the gas-phase oxidative addition RhCp + CH4 → RhH(CH3)Cp was studied in transition-state theory with Eckart tunneling on r2SCAN-D4//ωB97X-D3(BJ) (remark: the same calculation in ωB97M-V missed its lab check on rates; needs a change of spin, so may be far slower; may be far slower at low pressure), where its log10 k_HPL (singlet pathway, T = 100 °C, k in cm³/molecule/s) equals -10.6, its log10 k_HPL (singlet pathway, T = 200 °C, k in cm³/molecule/s) equals -11.0, its log10 k_HPL (singlet pathway, T = 300 °C, k in cm³/molecule/s) equals -11.2 and its log10 k_HPL (singlet pathway, T = 400 °C, k in cm³/molecule/s) equals -11.3.